Calculated properties

## Mo(110) (clean surface), reaction HfCp(NMe2)3 → Hf(NMe2)3* + C5H5* (HfCp(NMe2)3 = (cyclopentadienyl)tris(dimethylamido)hafnium), 1.12 nm² cell, gas at 10 Pa
transition-state theory on r2SCAN+rVV10 results
remark: this method missed its lab check on sticking probabilities; a higher saddle may lie on the way; crowded by its periodic images; the saddle covers only part of the step; with estimated vibrations
log10 of the net rate per site in s⁻¹ at 150 °C, for this reaction in the absence of competing ones: 3.3
log10 of the net rate per site in s⁻¹ at 250 °C, for this reaction in the absence of competing ones: 4.0
log10 of the net rate per site in s⁻¹ at 350 °C, for this reaction in the absence of competing ones: 4.0
log10 of the net rate per site in s⁻¹ at 450 °C, for this reaction in the absence of competing ones: 3.8

## rutile TiO2 with 4 Ge for Ti in 8 formula units, one quasi-random cell, stress-free, space group Cm, the ideal rutile cell's axes a ≤ b
GGA-PBEsol results
remark: not checked against measurements; undoped rutile TiO2 comes out much too soft; includes local shifts around the defects
average polar displacement of Ti along a: 0.034 angstrom
average Ti polar off-centering along b: 0.034 angstrom
average polar shift of Ti in the c direction: 0.003 angstrom